An In atom (with a share of the trapped electrons; neighbours O at 2.09, 2.11, 2.17, 2.29 and 2.49 Å; nearest metal In at 2.72 Å; 2.26 Å from the defect) at an O vacancy holding one H (charge -1; as H on metal; the missing O was bonded to 2 In and 2 Zn; nearest metals In at 1.4 Å, In at 2.3 Å, Zn at 2.4 Å, Zn at 3.1 Å and Zn at 3.1 Å) in amorphous 2:1:3 indium-gallium-zinc oxide was studied in LAK ΔSCF on r2SCAN geometries (remark: not checked against measurements; a learned potential made the glass; it may ionize in a larger cell; metals trap two of the electrons, and in HSE06 such forms are almost never as stable as charge +1; without the cell's charged background, about 0.2 eV higher per unit of positive charge), where its In 3d XPS binding energy shift vs. the mean over In atoms in the defect-free film equals -0.81 eV.

An In atom (with a share of the trapped electrons; neighbours O at 2.18, 2.20, 2.23 and 2.27 Å; nearest metal Ga at 2.64 Å; 2.55 Å from the defect) at interstitial H (charge -1; as a hydroxyl; nearest metals In at 2.6 Å, In at 2.8 Å, In at 2.8 Å, In at 2.8 Å and Ga at 2.8 Å) in indium gallium oxide (amorphous, 2 In per 1 Ga) was studied in HSE06 ΔSCF on r2SCAN geometries (remark: not checked against measurements; a learned potential made the glass; metals trap two of the electrons, and in HSE06 such forms are almost never as stable as charge +1; includes a lasting rearrangement of the glass; without the cell's charged background, about 0.2 eV higher per unit of positive charge), where its In 3d XPS binding energy shift vs. the mean over In atoms in the defect-free film equals 0.10 eV.

A rhenium substitutional on indium in bixbyite indium sesquioxide (charge +4, on the In site with 6 O at 2.13 to 2.23 Å, atom: In with 6 O at 2.11 to 2.48 Å, 3.5 Å from the defect) was studied in HSE06 ΔSCF on r2SCAN geometries (remark: such values missed their lab check, which had only other elements), where its In 3d binding energy shift with respect to the corresponding site in the pristine bulk equals 1.62 eV and its In 3d XPS chemical shift vs. the mean of all indium sites in the defect-free crystal equals 1.58 eV.

An In atom (with a share of the trapped electrons; neighbours O at 2.11, 2.11, 2.14 and 2.18 Å; nearest metal Zn at 2.91 Å; 4.38 Å from the defect) at interstitial H (charge -1; as a hydroxyl; nearest metals Zn at 2.5 Å, Zn at 2.7 Å, In at 2.8 Å, In at 2.8 Å and In at 2.9 Å) in amorphous In-Zn oxide (In:Zn = 5:1) was studied in r2SCAN ΔSCF (remark: not checked against measurements; a learned potential made the glass; it may ionize in a larger cell; metals trap two of the electrons, and in HSE06 such forms are almost never as stable as charge +1; without the cell's charged background, about 0.2 eV higher per unit of positive charge), where its In 3d XPS binding energy shift vs. the mean over In atoms in the defect-free film equals -0.76 eV.

An In atom (with a share of the trapped electrons; neighbours O at 2.12, 2.18, 2.21 and 2.23 Å; nearest metal Ga at 2.61 Å; 1.56 Å from the defect) at an O vacancy with one H 4.2 Å away (charge -1; as H on metal; the missing O was bonded to 2 In and 2 Ga; the metals nearest to the vacant site are In at 1.6 Å, Zn at 1.8 Å, Ga at 1.9 Å, Ga at 3.1 Å and Ga at 3.6 Å) in amorphous In-Ga-Zn oxide (In:Ga:Zn = 2:3:1) was studied in LAK ΔSCF on r2SCAN geometries (remark: not checked against measurements; a learned potential made the glass; it may ionize in a larger cell; metals trap two of the electrons, and in HSE06 such forms are almost never as stable as charge +1; without the cell's charged background, about 0.2 eV higher per unit of positive charge), where its In 3d XPS binding energy shift vs. the mean over In atoms in the defect-free film equals -0.66 eV.

An In atom (with a share of the trapped electrons; neighbours O at 2.09, 2.22, 2.30 and 2.34 Å; nearest metal In at 2.80 Å; 4.23 Å from the defect) at interstitial H (charge -1; as a hydroxyl; nearest metals In at 2.5 Å, In at 2.5 Å, In at 2.6 Å, In at 2.8 Å and Ga at 3.0 Å) in amorphous In-Ga oxide (In:Ga = 1:1) was studied in HSE06 ΔSCF on r2SCAN geometries (remark: not checked against measurements; a learned potential made the glass; metals trap two of the electrons, and in HSE06 such forms are almost never as stable as charge +1; includes a lasting rearrangement of the glass; without the cell's charged background, about 0.2 eV higher per unit of positive charge), where its In 3d XPS binding energy shift vs. the mean over In atoms in the defect-free film equals 0.04 eV.

Within LAK ΔSCF on r2SCAN geometries, an In atom (with a share of the trapped electrons; neighbours O at 2.10, 2.13 and 2.14 Å; nearest metal In at 2.74 Å; 3.69 Å from the defect) at interstitial H (charge -1; as a hydroxyl; nearest metals Zn at 2.5 Å, In at 2.5 Å, In at 2.7 Å, In at 2.8 Å and In at 3.0 Å) in amorphous 4:1:1 indium-gallium-zinc oxide (remark: not checked against measurements; a learned potential made the glass; metals trap two of the electrons, and in HSE06 such forms are almost never as stable as charge +1; includes a lasting rearrangement of the glass; without the cell's charged background, about 0.2 eV higher per unit of positive charge) is found to have an In 3d XPS binding energy shift vs. the mean over In atoms in the defect-free film of -0.07 eV.

An In atom (with a share of the trapped electrons; neighbours O at 2.11, 2.16 and 2.39 Å; nearest metal In at 3.10 Å; 3.88 Å from the defect) at an O vacancy holding one H (charge -1; as H on metal; the missing O was bonded to 2 In and 2 Zn; nearest metals Zn at 1.9 Å, In at 2.1 Å, Zn at 2.4 Å, In at 2.5 Å and Zn at 2.9 Å) in amorphous In-Zn oxide (In:Zn = 1:2) was studied in HSE06 ΔSCF on r2SCAN geometries (remark: not checked against measurements; a learned potential made the glass; it may ionize in a larger cell; metals trap two of the electrons, and in HSE06 such forms are almost never as stable as charge +1; includes a lasting rearrangement of the glass; without the cell's charged background, about 0.2 eV higher per unit of positive charge), where its In 3d XPS binding energy shift vs. the mean over In atoms in the defect-free film equals -0.72 eV.

An In atom (neighbours O at 2.08, 2.11, 2.13 and 2.18 Å; H at 1.84 Å; nearest metal Zn at 3.27 Å; 1.84 Å from the defect) at an O vacancy holding one H (charge -1; as H on metal; the missing O was bonded to 4 In; nearest metals In at 1.9 Å, In at 2.1 Å, In at 2.4 Å, In at 2.9 Å and Ga at 3.5 Å) in amorphous 3:2:1 indium-gallium-zinc oxide was studied in r2SCAN ΔSCF (remark: not checked against measurements; a learned potential made the glass; it may ionize in a larger cell; metals trap two of the electrons, and in HSE06 such forms are almost never as stable as charge +1; without the cell's charged background, about 0.2 eV higher per unit of positive charge), where its In 3d XPS binding energy shift vs. the mean over In atoms in the defect-free film equals -0.11 eV.

An In atom (with a share of the trapped electrons; neighbours O at 2.10, 2.14, 2.23 and 2.36 Å; nearest metal In at 2.86 Å; 3.39 Å from the defect) at interstitial H (charge -1; as a hydroxyl; nearest metals Zn at 2.6 Å, Ga at 2.7 Å, In at 2.7 Å, In at 2.7 Å and Zn at 3.1 Å) in amorphous 2:1:1 indium-gallium-zinc oxide was studied in HSE06 ΔSCF on r2SCAN geometries (remark: not checked against measurements; a learned potential made the glass; it may ionize in a larger cell; metals trap two of the electrons, and in HSE06 such forms are almost never as stable as charge +1; without the cell's charged background, about 0.2 eV higher per unit of positive charge), where its In 3d XPS binding energy shift vs. the mean over In atoms in the defect-free film equals -0.81 eV.

Within LAK ΔSCF on r2SCAN geometries, an In atom (neighbours O at 1.99, 2.06, 2.18, 2.29 and 2.61 Å; nearest metal In at 3.16 Å; 2.46 Å from the defect) at an O vacancy (charge +2; the missing O was bonded to 3 In; nearest metals In at 2.2 Å, In at 2.5 Å, In at 3.1 Å, Ga at 3.5 Å and In at 3.5 Å) in amorphous In-Ga-Zn oxide (In:Ga:Zn = 3:1:1) (remark: not checked against measurements; a learned potential made the glass; without the cell's charged background, about 0.2 eV higher per unit of positive charge) is found to have an In 3d XPS binding energy shift vs. the mean over In atoms in the defect-free film of 0.80 eV.

Within HSE06 ΔSCF on r2SCAN geometries, an In atom (neighbours O at 2.13, 2.16, 2.19, 2.21 and 2.28 Å; H at 1.97 Å; nearest metal In at 3.23 Å; 1.97 Å from the defect) at an O vacancy holding one H (charge +1; as H on metal; the missing O was bonded to 4 In; nearest metals In at 2.2 Å, In at 2.3 Å, In at 2.3 Å, In at 2.4 Å and In at 3.6 Å) in indium gallium oxide (amorphous, 3 In per 1 Ga) (remark: not checked against measurements; a learned potential made the glass; without the cell's charged background, about 0.2 eV higher per unit of positive charge) is found to have an In 3d XPS binding energy shift vs. the mean over In atoms in the defect-free film of 0.26 eV.

An In atom (with a share of the trapped electrons; neighbours O at 2.25, 2.30, 2.31, 2.40 and 2.64 Å; nearest metal Zn at 3.27 Å; 2.5 Å from the defect) at an O vacancy holding one H (charge -1; as H on metal; the missing O was bonded to 1 In, 1 Ga and 1 Zn; nearest metals Zn at 2.2 Å, Ga at 2.2 Å, In at 2.5 Å, Ga at 2.8 Å and Zn at 3.1 Å) in amorphous 1:4:1 indium-gallium-zinc oxide was studied in LAK ΔSCF on r2SCAN geometries (remark: not checked against measurements; a learned potential made the glass; it may ionize in a larger cell; metals trap two of the electrons, and in HSE06 such forms are almost never as stable as charge +1; without the cell's charged background, about 0.2 eV higher per unit of positive charge), where its In 3d XPS binding energy shift vs. the mean over In atoms in the defect-free film equals -1.35 eV.

An In atom (neighbours O at 2.12, 2.20, 2.22, 2.26 and 2.44 Å; H at 1.81 Å; nearest metal Zn at 3.19 Å; 1.8 Å from the defect) at interstitial H (charge -1; as H on metal; nearest metals In at 1.8 Å, Zn at 2.2 Å, Zn at 2.5 Å, In at 2.7 Å and In at 3.0 Å) in indium zinc oxide (amorphous, 2 In per 1 Zn) was studied in HSE06 ΔSCF on r2SCAN geometries (remark: not checked against measurements; a learned potential made the glass; usually not the lowest form at this charge; includes a lasting rearrangement of the glass; without the cell's charged background, about 0.2 eV higher per unit of positive charge), where its In 3d XPS binding energy shift vs. the mean over In atoms in the defect-free film equals -0.26 eV.

An In atom (with a share of the trapped electrons; neighbours O at 2.10, 2.13, 2.26, 2.36 and 2.36 Å; nearest metal Zn at 3.00 Å; 2.18 Å from the defect) at an O vacancy (charge 0; the missing O was bonded to 2 In and 2 Zn; nearest metals Zn at 1.8 Å, In at 2.2 Å, In at 2.2 Å, Zn at 2.4 Å and Zn at 3.1 Å) in amorphous In-Zn oxide (In:Zn = 1:3) was studied in r2SCAN ΔSCF (remark: not checked against measurements; a learned potential made the glass; it may ionize in a larger cell), where its In 3d XPS binding energy shift vs. the mean over In atoms in the defect-free film equals 0.08 eV.

Within r2SCAN ΔSCF, an In atom (with a share of the trapped electrons; neighbours O at 2.06, 2.20 and 2.30 Å; nearest metal Zn at 2.64 Å; 3.51 Å from the defect) at interstitial H (charge -1; as a hydroxyl; nearest metals Ga at 2.6 Å, Ga at 2.7 Å, In at 2.9 Å, Ga at 3.0 Å and Ga at 3.4 Å) in amorphous InGaZnO4 (remark: not checked against measurements; a learned potential made the glass; metals trap two of the electrons, and in HSE06 such forms are almost never as stable as charge +1; includes a lasting rearrangement of the glass; without the cell's charged background, about 0.2 eV higher per unit of positive charge) is found to have an In 3d XPS binding energy shift vs. the mean over In atoms in the defect-free film of -0.18 eV.

Within LAK ΔSCF on r2SCAN geometries, an In atom (with a share of the trapped electrons; neighbours O at 2.12, 2.15 and 2.20 Å; nearest metal Zn at 2.60 Å; 1.27 Å from the defect) at an O vacancy (charge 0; the missing O was bonded to 1 In and 2 Zn; nearest metals In at 1.3 Å, Zn at 1.7 Å, Zn at 2.7 Å, Zn at 2.8 Å and Zn at 3.2 Å) in amorphous 5:1:6 indium-gallium-zinc oxide (remark: not checked against measurements; a learned potential made the glass; includes a lasting rearrangement of the glass) is found to have an In 3d XPS binding energy shift vs. the mean over In atoms in the defect-free film of -0.11 eV.